DFT results

the gas-phase abstraction Ni(tmeda)Cl2 + CH3 → Ni(CH3N(CH2)CH2CH2N(CH3)CH3)Cl2 + CH4, tmeda: tetramethylethylenediamine by ωB97X-D3(BJ) (remark: spin-contaminated) → ΔSr(T = 298 K, P = 1 bar) -8.7 J/(mol K), ΔZPVE from reactants to products 6.8 kJ/mol